DFT results

TaW3 (#71), (010) surface plane, t_film = 9.0 Å; HISS (remark: doubtful: it includes the strain energy of another functional's geometry); E_surf 3.80 J/m²
Zr2CuZn6 (#164), (10-10) surface plane, t_film = 9.3 Å; r2SCAN meta-GGA; nearest-neighbor distance averaged over all atoms 2.511 angstrom; slab thickness between the outermost nuclei 7.684 angstrom; closest atom–atom distance 2.370 angstrom
BaBi3 (#221), (311) surface plane, t_film = 9.1 Å; DFT (PBEsol) (remark: doubtful); DOS near E_F (about ±0.2 eV) 0.416 states/eV per atom
YNi2In (#194), Vac_Ni[0], pure-element reservoirs, 32-atom supercell; DFT (PBEsol); E_f 0.68 eV
tetragonal barium tungstate, Cu_W, doped with 12.5% copper; HSE06 hybrid DFT (remark: doubtful); calculated largest gap near E_F 2.334 eV
CuHg2InSe4 (#8); r2SCAN meta-GGA; closest atom–atom distance 2.420 angstrom
Ti8Al15Ge (C2); DFT-LDA; DOS near E_F (about ±0.4 eV) 0.487 states/eV per atom
FrLuS2 (#194), (11-20) surface plane, t_film = 7.9 Å; DFT (PBEsol); E_surf 0.50 J/m²
Sr2PtCu3Ge4 (#21); HSEsol; DOS near E_F (about ±0.4 eV) 0.342 states/eV per atom
CrMnAl2 (#99), (110) surface plane, t_film = 4.1 Å; HSE06 hybrid DFT (remark: doubtful); workfunction 4.09 eV
V9Cu (#65), (010) surface plane, t_film = 7.9 Å; HSE06 hybrid DFT; workfunction 4.59 eV
UCuSb2 (#129); PBEsol+SOC; DOS near E_F (about ±0.2 eV) 1.563 states/eV per atom; largest local spin magnetic moment μ_spin 1.730 μ_B; maximum magnitude of the site-projected orbital moment 2.471 μ_B
CdIn4Sn4 (Cm); SevenNet-0 (machine-learned potential); mean atomic volume 27.6 Å^3/atom
Pd2AsSe (#14), (001) surface plane, t_film = 5.7 Å; r2SCAN meta-GGA; nearest-neighbor distance averaged over all atoms 2.457 angstrom; slab thickness between the outermost nuclei 5.853 angstrom; closest atom–atom distance 2.416 angstrom
Pt6PdSn (P4/mmm), neutral Pd vacancy, 32-atom cell, from the pure elements; r2SCAN meta-GGA; E_f 0.89 eV
KPdH (Cmcm); HISS+SOC; calculated lowest direct band-gap energy E_dir 2.166 eV